an extra Ti atom in organosilicate glass (SiCOH) with CH2 as a quarter of its bridges, charge +1, Fermi level at mid-gap, mean over cells' lowest sites by r²SCAN (remark: not checked against measurements; the glass is a bond-switching model) -> solution energy (against bulk Ti) 1.53 eV, solution energy (against a free Ti atom) -3.11 eV
InGaZnO4 (amorphous, surface OH: 6.9 nm⁻²), band of the O-H stretch of OH bonded to Ga and In (one mode per cell) at the reacting site after the step O-SiH2(NEt2)* + H2O → O-SiH2(OH)* + HNEt2 (earlier: SiH2(NEt2)2 binds at O-H and loses NEt2 as HNEt2), cell area 1.2 nm² by rev-vdW-DF2 (remark: one small patch, and a learned potential made the glass; the product may have lower forms) -> mean length of the stretching bonds 0.973 Å
4H-SiC (P63mc, no. 186), titanium-phosphorus pair (Ti_Si–P_C), 4H polytype, charge 0, spin 1/2, on the quasi-cubic site of C and the quasi-cubic site of Si, about Cs symmetry, nucleus: Ti with 4 C at 1.97 to 2.40 Å, 1 P at 2.36 Å and 1 Si at 2.63 Å, part of the defect and with the most spin by PBEsol on HSE06 geometries (remark: not fully relaxed) -> net spin on the atom (in its Voronoi cell) 0.535 electrons
SiH(NMe2)3 adsorbed on bare wurtzite ZnO(10-10), coverage 0.75 per nm², reacted: split into SiC6H18N3 (on O and Zn) and H (on Zn), 1 Si-H bond opened by ωB97M-V//r2SCAN+rVV10 (remark: not checked against measurements; other products may be lower) -> reactive adsorption energy from the gas (negative if exothermic) -2.97 eV
Te-substituted GaP (F-43m, P-site dopant fraction 6.25%, dopant concentration 1.5×10²¹ cm⁻³), regularly spaced neutral dopants, constrained to the pristine r2SCAN cell, no SO coupling by TASK on r2SCAN geometries (remark: the same calculation in HSE06 missed its lab check) -> optical effective mass (undoped host with as many electrons in rigid bands) 0.399 m_e, unscreened plasma energy (undoped host with as many electrons in rigid bands) 2.31 eV
solid Zr(C15H27N2)(C7H7) (C15H27N2 has SMILES CC(C)(C)c1nc(C(C)(C)C)c(C(C)(C)C)[n-]1, C7H7 has SMILES C1=CC=C[CH-]C=C1), molecular crystal, sp. gr. P21/c, Z(primitive) = 4 by r2SCAN-D4//rev-vdW-DF2 (remark: the same calculation in rev-vdW-DF2 missed its lab check on differences between like compounds) -> static sublimation energy (no vibrations) 108.2 kJ/mol, sublimation enthalpy at 298 K (estimated as the static energy minus 2RT) 103.3 kJ/mol, D4 dispersion part of the static sublimation energy 76.0 kJ/mol
cristobalite-like GeSe2 (I-42d, no. 122), titanium at an interstitial site, chemical potentials referenced to the elemental phases by HSE (remark: a lower state may be missing; a hybrid suits this metal reservoir poorly; not checked against measurements) -> formation energy with Fermi level in mid gap -0.67 eV, most stable charge with Fermi level in mid gap 2 e, formation energy with Fermi level at valence band top (charge +3) -3.25 eV, formation energy with Fermi level at valence band top (charge +2) -3.11 eV, formation energy with Fermi level at valence band top (charge 0) -0.35 eV, formation energy with Fermi level at valence band top (charge -1) 1.45 eV
hydroxylated monoclinic HfO2(-111), with 2.3 terminal OH and 2.3 bridging OH per nm², band of the O-H stretch of hydrogen-bonded OH bonded to two Hf (the lower in wavenumber of 2 such; one mode per cell) at the reacting site after the step O-H* + SiCl4 → O-SiCl3* + HCl, 1.3 nm² cell by r2SCAN+rVV10 (remark: such values missed their lab check in r2SCAN+rVV10; the product may have lower forms; rough for a hydrogen-bonded group) -> anharmonic wavenumber (Morse estimate) 2967 cm-1
β-Si3N4(0001) at surface densities of 6.0 Cl nm⁻² and 6.0 NH nm⁻², etch step (*N)2(*NH)SiCl + HF(g) + H2O(g) → (*N)2SiClF + *NH2 + H2O(g) (HF breaking the Si-N back bond (to *NH), with H2O as the proton's relay), 1.50 nm² surface cell by HSE06-D3(BJ)//r2SCAN+rVV10 with a CCSD(T) cluster correction (remark: r2SCAN+rVV10 missed its lab check on barriers; a lower path may exist; the path runs on past a lower adduct) -> activation barrier (from the adsorbed state) 2.46 eV, transition-state energy (relative to the separated reactants) 1.86 eV, reverse barrier (from an intermediate) 1.40 eV
bare Ru(0001), Hf atom (bonded to 4 N, and to 2 Ru of the surface) of intact adsorbed Hf(NEt2)4, coverage 0.63 per nm² by RPBE ΔSCF on r2SCAN+rVV10 geometries (remark: not checked against measurements; less sure for a transition metal in a compound) -> core-level Hf 4f7/2 binding-energy shift (relative to Hf bonded to 4 N in gaseous Hf(NEt2)4, after adding the adsorbate-free surface's work function) 0.20 eV
GaN, rhodium-for-gallium substitution, charge +2, atom: Ga with 4 N at 1.92 to 2.02 Å, 3.2 Å from the defect by PBEsol ΔSCF on r2SCAN geometries (remark: such values missed their lab check, which had only other elements) -> core-level Ga 2p binding-energy shift (relative to the perfect crystal) 0.80 eV
amorphous In-Ga-Zn-O (In:Ga:Zn = 5:1:6), O atom (bonded to 3 In and 1 Zn; 2.91 Å from the defect) at an O vacancy holding two H (charge 0; as two H on metals; the missing O was bonded to 1 In and 2 Zn; nearest metals Zn at 1.9 Å, In at 2.1 Å, Zn at 2.1 Å, Zn at 2.8 Å and Zn at 3.0 Å) by r²SCAN (remark: such values missed their lab check; a learned potential made the glass; includes a lasting rearrangement of the glass) -> quadrupole coupling C_Q of ¹⁷O 1.38 MHz, field-gradient asymmetry η 0.59
beta-Ga2O3 (C2/m), Cl on O's site next to Li on Ga's site, charge +1, spin 1, on the Ga site with 4 O at a mean 1.84 Å and the O site with 3 Ga at a mean 1.91 Å, about Cs symmetry, nucleus: O with 3 Ga at 1.86 to 2.04 Å, 2.4 Å from the atom with the most spin, mean of 2 alike by HSE -> net p spin on the atom (in its PAW sphere) 0.157 electrons
(101) surface of α-cristobalite SiO2 with 4.9 Q³ silanols per nm², reaction O-Si(SiCl3)Cl2* + tBuOH → O-Si(SiCl3)Cl(OtBu)* + HCl (co-reactant's ligand exchange; following O-H* + Si2Cl6 → O-Si(SiCl3)Cl2* + HCl; the grafted Si is bonded to one O of the surface; SiCl3 = trichlorosilyl), 1.63 nm² supercell by r2SCAN+rVV10 -> length of the new Si-O bond in the product 1.63 Å, length of the new H-O bond in the product 0.98 Å
amorphous In-Ga-Zn-O (In:Ga:Zn = 10:1:1), O atom (bonded to 4 In; 2.88 Å from the defect) at an O vacancy holding two H (charge +2; as one H on metal and a hydroxyl; the missing O was bonded to 2 In and 1 Ga; nearest metals Ga at 1.8 Å, In at 2.0 Å, In at 2.3 Å, In at 3.2 Å and In at 3.5 Å) by r²SCAN (remark: such values missed their lab check; a learned potential made the glass; the sign means little, as η is near 1) -> quadrupole coupling C_Q of ¹⁷O 2.26 MHz, field-gradient asymmetry η 0.90
amorphous In-Ga-O with In:Ga = 1:2, O atom (bonded to 1 In and 2 Ga at 1.83 to 2.12 Å) (the lower in coupling of 2 such), melt-quench model no. 3, without defects by HSE06 on r2SCAN geometries (remark: such values missed their lab check; a learned potential made the glass) -> quadrupole coupling C_Q of ¹⁷O 4.66 MHz